Compound & Space group & Functional & Work function Φ [eV] \\
\hline
orthorhombic HfMnSi2(100) surface & No. 55 & r2SCAN & 3.81 \\
orthorhombic Ba2Pd5Ge4(100) surface & No. 64 & r2SCAN & 2.48 \\
monoclinic Sc4Te5(001) surface & No. 12 & r2SCAN & 4.20 \\
tetragonal Y3Si2(201) surface & No. 127 & r2SCAN & 3.59 \\